Calculated properties

## LiBS2 [I-42d]
HSE06 results
calculated least direct gap: 3.36 eV
density: 2.33 g/cm³
energy above competing phases: 9 meV/atom